Calculated properties

CuNiPtS4 (Imma, #74) by r2SCAN meta-GGA → 3d-projected electron count per Cu site in the occupied bands 9.6, occupied Cu 3d band center relative to the Fermi level -2.51 eV, 3d-projected electron count per Ni site in the occupied bands 8.5, occupied Ni 3d band center relative to the Fermi level -2.81 eV, 5d-projected electron count per Pt site in the occupied bands 8.2, occupied Pt 5d band center relative to the Fermi level -4.65 eV
SnV(PO4)2 (P21/m) by r²SCAN+U → pressure derivative of the band gap 2.9 meV/GPa, computed hydrostatic deformation potential of the gap (dE_g/dlnV) -0.16 eV, computed volume deformation potential of the minimum direct band gap -0.13 eV, logarithmic derivative of the magnetic moment with respect to volume -0.01, inverse volume compressibility 54.6 GPa
YMgRh4In2 (P4/mmm, #123) by r2SCAN meta-GGA → average volume per atom 16.8 A^3/atom
Ba7Au4O (C2/m, #12) by r2SCAN meta-GGA → 5p-projected electron count per Ba site in the occupied bands 5.9, occupied Ba 5p band center relative to the Fermi level -14.41 eV, 5d-projected electron count per Au site in the occupied bands 9.8, occupied Au 5d band center relative to the Fermi level -4.70 eV, 2p-projected electron count per O site in the occupied bands 5.3, occupied O 2p band center relative to the Fermi level -3.25 eV